{"formula": "Ru substituting for Si at the (114)[1-10] symmetric tilt grain boundary in C11b WSi2", "case": "one solute atom per 0.82 nm²", "xc": "DFT (r2SCAN)", "remark": "not checked against measurements; the fracture surfaces are metastable", "Rice-Wang change in work of separation per solute atom, solute at its most stable site on either fracture surface (negative if embrittling) [eV]": 1.11, "W_sep(segregated) − W_sep(clean), solute at the lowest-energy site on either fracture surface [J m-2]": 0.22, "free surface segregation energy E_seg (bulk WSi2 substitutional reference, solute in its lowest-energy site on either fracture surface, exothermic negative) [eV]": -2.57}
{"formula": "ordered Hf0.5Zr0.5O2", "sg": "Pc", "case": "iron substituting for hafnium (Fe_Hf), polar orthorhombic phase, Hf and Zr in alternate (001) planes, charge +1, spin 5/2, about C1 symmetry, nucleus: Hf with 7 O at 2.02 to 2.29 Å, 4.07 Å from the atom with the most spin", "xc": "PBEsol on HSE06 geometries", "remark": "a lower, rearranged state exists; not a gapped ground state in this method", "Voronoi spin population of the atom [electrons]": -0.007}
{"formula": "GeS2 with an amorphous structure", "case": "reaction S-S + H2 → S-H + H-S of one molecule with one S-S bond, typical-bond average, N = 2", "xc": "r2SCAN on r2SCAN+rVV10 geometries", "remark": "barely checked against measurements; a learned potential made the glass; probably about 0.2 eV too low, to judge by coupled cluster on molecules; many such bonds gave no path", "energy barrier relative to the most stable pre-reaction complex at the bond [eV]": 2.02}
{"formula": "hydroxylated wurtzite ZnO(0001), with 5.6 bridging OH per nm²", "case": "reaction OH* + MeOH → OMe* + H2O (surface group's replacement), 1.08 nm² cell", "xc": "HSE06-D3(BJ)//r2SCAN+rVV10", "remark": "not checked against measurements; the polar slab has an unscreened field; the product isn't quite the equation's", "energy of reaction between isolated reactants and isolated products [eV]": 0.03, "reaction energy ΔE, separated reactants → adsorbed products (before desorption) [eV]": -1.28, "desorption energy of the volatile product [eV]": 1.31}
{"formula": "bilayer of GaSe-type GaInS2 (S-In-Ga-S from the bottom) on ZrS2 in AbC AbbA stacking", "case": "anion positions in capital letters, lowest plane first, strained to remove the lattice mismatch", "xc": "HSE06-D3(BJ) on r2SCAN+rVV10 geometries", "remark": "not checked against measurements", "out-of-plane potential difference (top minus bottom, in vacuum) [mV]": 433.6}
{"formula": "amorphous SiO2 (4.1 F nm⁻²)", "case": "ligand transfer F* + Al(C2H5)3 → C2H5* + AlF(C2H5)2, which hands C2H5 to a top Si atom (originally bonded to 3 O and 1 F), periodic surface cell, 1.45 nm² in area", "xc": "r2SCAN+rVV10", "remark": "this method missed its lab check on barriers; a higher saddle may lie on the way; one patch of a glass that a learned potential made; the surface is metastable, as it has a lower form", "intrinsic barrier from the adsorbed state [eV]": 0.88, "transition-state energy vs. reactants at infinite separation [eV]": 0.15, "activation energy of the reverse reaction, measured from the adsorbed products [eV]": 1.34}
{"formula": "amorphous InGaZnO4 with a surface OH density of 6.9 nm⁻²", "case": "reaction OH* + EtOH → OEt* + H2O (surface group's replacement), simulation box cross-sectional area: 1.16 nm2", "xc": "RPBE//r2SCAN+rVV10", "remark": "not checked against measurements; one patch of a glass that a learned potential made; the barrier may be largely the molecule's release from another site", "barrier height ΔE‡ referenced to the adsorbed reactant state [eV]": 0.45, "relative energy of the TS (separated reactants = 0) [eV]": 0.74, "reverse barrier height measured from the adsorbed product state [eV]": 0.36, "overall kinetic barrier (largest E_later − E_earlier over all pairs of states, counting desorption) [eV]": 0.74}
{"formula": "InAl3As4", "sg": "P-43m", "case": "interstitial Zn, an ordered alloy", "xc": "hybrid DFT (HSE06)", "closest zinc–arsenic distance, charge state +2 [angstrom]": 2.46, "closest zinc–aluminum distance, charge state 0 [angstrom]": 2.58}
{"formula": "amorphous In-Ga-Zn-O (In:Ga:Zn = 5:1:6)", "case": "H atom (of a hydroxyl; nearest O at 0.979 and 1.76 Å; its O has Zn at 1.98 Å (which has 4 O), Zn at 2.15 Å (4 O), In at 2.16 Å (5 O)) at interstitial H (charge -1; as a hydroxyl; nearest metals Zn at 2.3 Å, Zn at 2.4 Å, Zn at 2.5 Å, In at 2.9 Å and Zn at 2.9 Å)", "xc": "HSE06 on r2SCAN geometries", "remark": "such values missed their lab check, which had only other elements; a learned potential made the glass; it may ionize in a larger cell; metals trap two of the electrons, and in HSE06 such forms are almost never as stable as charge +1; includes a lasting rearrangement of the glass", "electric quadrupole coupling constant C_Q of the ²H nucleus [MHz]": 0.253, "electric-field-gradient (EFG) asymmetry η": 0.03}
{"formula": "the reaction CH3OH* → CH2OH* + H* on Ir(211) precovered with 1.6 (EtCp) per nm²", "case": "1.82 nm² cell", "xc": "harmonic transition-state theory on optB88-vdW//rev-vdW-DF2", "remark": "the same calculation in rev-vdW-DF2 missed its lab check on clean surfaces' barriers; the barrier may be too high, as the path starts above the reactants' lowest state; any barrier to entering the layer is left out", "log₁₀ of the reaction probability per gas-surface collision at 300 °C, without blocking by the layer": -0.9}
{"formula": "additional Cl atom in a-Ta50Si20N30", "case": "without quantum tunnelling, averaged across cells", "xc": "r2SCAN + harmonic transition-state theory", "remark": "not checked against measurements; a site's energy may be too low, if the glass itself settled; a most stable site has a host atom moved to another place, and a lower one may have been missed; mostly host atoms move at a saddle, so the prefactor is poor; a lower path may have been missed; the glass itself settled at a site, which makes this unsure; the chain of hops may not join up in DFT; for H in metallic glasses such barriers are mostly above the measured ones; a learned potential made the glass; may be off by several orders of magnitude", "common logarithm of the diffusion coefficient D (m² s⁻¹) at 25 °C": -76.8, "common logarithm of the diffusion coefficient D (m² s⁻¹) at 100 °C": -62.7, "common logarithm of the diffusion coefficient D (m² s⁻¹) at 400 °C": -37.8}
{"formula": "Mo2C", "sg": "Pbcn", "case": "cadmium substituting for molybdenum (Cd_Mo)", "xc": "optB86b-vdW on r2SCAN geometries", "remark": "not checked against measurements", "solution energy of Cd relative to bulk Cd and bulk Mo [eV]": 2.83}
{"formula": "initially bare bixbyite Y2O3(111), after adsorbing 9.3 HCl per nm²", "case": "removal of one surface atom as H2O(g), 1.94 nm² cell", "xc": "RPBE//r2SCAN+rVV10", "remark": "not checked against measurements; a rebuilt layer, which a real surface needn't reach; an upper bound", "E_rem, lowest value among the sites found, any ligands sourced from the surface [eV]": 0.41}
{"formula": "(10-10) face of beta-Si3N4 carrying 4.5 NH2 sites and 4.5 NH sites per nm²", "case": "band of the rock of NH2 bonded to Si (2 modes per cell) at the reacting site before the step N-H* + SiMe3(NMe2) → N-SiMe3* + HNMe2, computational cell 1.3 nm² in area", "xc": "DFT (PBEsol)", "remark": "not checked against measurements", "IR intensity per cell with the field normal to the surface [km/mol]": 0.6}
{"formula": "O interstitial in amorphous In-Zn-O (In:Zn = 2:1)", "case": "mean over 3 sites with 4 In around the defect's anion, Fermi level at the conduction band minimum, against ½O2", "xc": "hybrid DFT (HSE06)", "remark": "a learned potential made the glass; not checked against measurements, and a related check on crystals missed", "formation energy in charge state -2 [eV]": -0.56}
{"formula": "ordered AlSb0.125As0.875", "sg": "F-43m", "case": "barium substituting for aluminum (Ba_Al), ordered alloy, 16e Wyckoff site, 4-fold As coordination, average bond length 2.48 Å", "xc": "hybrid DFT (HSE06)", "closest barium–arsenic distance, charge state 0 [angstrom]": 2.95, "Ba off-site displacement, q = 0 [angstrom]": 0.84, "closest barium–arsenic distance, charge state -1 [angstrom]": 2.99, "Ba off-site displacement, q = -1 [angstrom]": 0.46}
{"formula": "IrO2", "sg": "P42/mnm", "case": "germanium substituting for oxygen (Ge_O), Δμi ≤ 0 and vacancy E_f ≥ 0 as the only bounds on the rich limits, no limits from other compounds", "xc": "RPBE on r2SCAN geometries", "remark": "not checked against measurements", "defect formation energy of dissolved Ge, Ir-rich chemical potentials, bulk Ge reference [eV]": 3.78, "defect formation energy of dissolved Ge, O-rich chemical potentials, bulk Ge reference [eV]": 4.69}
{"formula": "clean Ag(111)", "case": "ordered monolayer of the carboxylic acid C8H8O2 (R-COOH → RCOO* + ½ H2, R = benzyl), areal density 3.97 nm⁻², 2-molecule supercell", "xc": "BEEF-vdW on rev-vdW-DF2 geometries", "remark": "this kind of calculation missed its lab check; such changes were mostly too negative", "work function shift ΔΦ on coating [eV]": 0.10}
{"formula": "InP", "case": "magnesium substituting for indium paired with silicon substituting for indium (Mg_In–Si_In), charge 0, Cs symmetry, local vibrational mode: the 5th highest of 12 found about its light atoms", "xc": "DFT (r2SCAN)", "remark": "further local modes may be missing; may lie within the host's longitudinal optical band", "harmonic wavenumber shift Δν̃ of the ²⁶Mg-labelled defect relative to the ²⁴Mg defect [cm^-1]": -4.3}
{"formula": "baddeleyite (ZrO2)", "case": "osmium substituting for zirconium (Os_Zr), spin-1/2 center with charge -1 and roughly C1 symmetry", "xc": "hybrid DFT (HSE06)", "total net spin on oxygen atoms [electrons]": 0.17, "total net spin on osmium atoms [electrons]": 0.82, "total net spin on zirconium atoms [electrons]": 0.01}
{"formula": "bare (-111) surface of monoclinic HfO2", "case": "reaction AlCl3 → AlCl2* + Cl* (dissociative adsorption), simulation box cross-sectional area: 1.31 nm2", "xc": "r2SCAN+rVV10", "remark": "the saddle covers only a later part of the step", "TS bond length of the new Al-O bond [angstrom]": 1.92, "TS bond length of the new Cl-Hf bond [angstrom]": 2.52, "saddle-point distance R(Al···Cl) of the bond broken in the reaction [angstrom]": 2.78}
{"formula": "Ta(110) + 3.3 Cl nm⁻² (terrace)", "case": "etch step *TaOCl + *Cl → TaOCl2(g) (the Ta is an adatom, and takes Cl from the terrace), periodic surface cell, 1.23 nm² in area", "xc": "rev-vdW-DF2//r2SCAN+rVV10", "remark": "not checked against measurements", "surface reaction energy before product desorption [eV]": 0.67, "reaction energy with the product kept adsorbed in its lowest-energy geometry found [eV]": 0.54}
{"formula": "reaction TiI* → Ti* + I* on Al-terminated γ-TiAl(110) precovered with 17.5 Al per nm²", "case": "slab area 1.37 × 10⁻¹⁴ cm² per cell", "xc": "r2SCAN+rVV10//rev-vdW-DF2", "remark": "this method puts whole depositions too far uphill; the slab's lower magnetic state isn't used", "ΔE_rxn (species adsorbed separately) [eV]": 0.66}
{"formula": "a-GaZnO (Ga:Zn = 1:5)", "case": "O atom (bonded to 1 Ga and 3 Zn; 2.66 Å from the defect) at an O vacancy (charge +2; the missing O was bonded to 1 Ga and 3 Zn; nearest metals Ga at 2.0 Å, Zn at 2.1 Å, Zn at 2.6 Å, Zn at 2.7 Å and Ga at 3.2 Å)", "xc": "DFT (r2SCAN)", "remark": "not checked against measurements; a learned potential made the glass; without the cell's charged background, about 0.2 eV higher per unit of positive charge; with the core hole its sign may differ", "initial-state oxygen 1s core-electron binding energy minus its mean value in the film without defects [eV]": 0.97, "initial-state chemical shift of the O 1s XPS binding energy from the same atom's defect-free value [eV]": 0.79}
{"formula": "H2 adsorbed on Al/Cu-terminated θ-CuAl2(101)", "xc": "rev-vdW-DF2", "remark": "this method missed its lab check", "E_ads (negative if bound) [eV]": -0.04}
{"formula": "rutile TiO2", "sg": "P42/mnm", "case": "indium substituting for titanium (In_Ti), growth conditions chosen to minimise the dopant's formation energy, chemical potentials of -3.01 eV (In) and -7.76 eV (Ti) referenced to the elements", "xc": "r2SCAN with HSE06 band edges", "remark": "not checked against measurements", "formation energy at the VBM for charge state +1 [eV]": 1.93}
{"formula": "the aqueous cleavage of the Si-Si bond of SiH2-SiH2 in the ring SiH2(SiH2)5 (a cluster model of amorphous silicon) by F⁻", "case": "3 further explicit waters, etchant at 1 mol/L, associative path", "xc": "B3LYP-D4/C-PCM", "remark": "this method missed its lab check", "Gibbs energy change at 25 °C on going from the structure at the foot of the ωB97M-V barrier to the one at its top [kJ mol⁻¹]": 117.8}
{"formula": "GaP", "case": "germanium substituting for phosphorus (Ge_P), μ_tot(q = 0) = 1 μB, μ_tot(q = -1) = 0 μB", "xc": "HISS", "remark": "such values missed their lab check", "effective phonon energy at charge 0, 0/-1 configuration coordinate [meV]": 21, "lattice relaxation energy in charge state -1, starting from the relaxed structure of charge state 0 [eV]": 0.33, "S (q = -1, from the q = 0 geometry)": 11, "effective phonon energy at charge -1, 0/-1 configuration coordinate [meV]": 28, "PL FWHM (0 K, electron capture, initial charge 0) [eV]": 0.24}
{"formula": "N2H4* → NH2NH* + H* on Ru(0001) with 2.0 trimethylenemethane units per nm² preadsorbed", "case": "1.02 nm² cell, tmm: trimethylenemethane", "xc": "RPBE//rev-vdW-DF2", "ETS − EIS, with the adsorbed reactant as initial state [eV]": 0.84, "reverse reaction barrier with respect to separately adsorbed products [eV]": 1.60, "difference in gas-referenced transition-state energy between the covered and clean surfaces (covered − clean) [eV]": 0.44}
{"formula": "C substituting for O, with H added, near the a-SiO2/a-InGaZnO4 interface", "case": "d_int = 1.7 Å (in a-InGaZnO4, from interface #1)", "xc": "DFT (r2SCAN)", "remark": "one site in one model; one charge is only metastable; the passivant doesn't stay bonded at the defect; a nearby site is lower; a lower state of another sort isn't counted; includes a wider rearrangement of the stack; an unsure charge correction; its depth differs with its charge; the same calculation in HSE06 missed its lab check", "E(+7/+5) − EV, with EV of amorphous InGaZnO4 [eV]": 1.59, "E(+7/-1) − EV, with EV of amorphous InGaZnO4 [eV]": 1.72}
{"formula": "gas-phase ligand exchange between SiHF3 and AlH3 to form SiH2F2 and AlH2F", "xc": "transition-state theory with Eckart tunneling on ωB97M-V//ωB97X-D3(BJ)", "remark": "not checked against measurements; overstated, as the saddle lies below the reactants", "log10 of the fraction of collisions leading to reaction at 100 °C (high-pressure limit)": -4.3, "log10 of the fraction of collisions leading to reaction at 200 °C (high-pressure limit)": -4.2, "log10 of the fraction of collisions leading to reaction at 300 °C (high-pressure limit)": -4.2, "log10 of the fraction of collisions leading to reaction at 400 °C (high-pressure limit)": -4.1}
{"formula": "Al2O3 on GaAs(001) with As termination", "case": "As atom (bonded to 1 Al at 2.38 Å, 1 As at 2.48 Å and 2 Ga at 2.48 to 2.53 Å; 2.5 Å from the defect's centre; 1.4 Å into the GaAs from the interface) at an As dangling bond (backed by two Ga and one As) (charge -1; 1.2 Å into the GaAs from the interface) in a stack", "xc": "HSE06 ΔSCF", "remark": "atoms' shifts narrowly missed their lab check; one small model of the interface", "ΔEB(As 3d) relative to the same atom in the defect-free system [eV]": -0.59}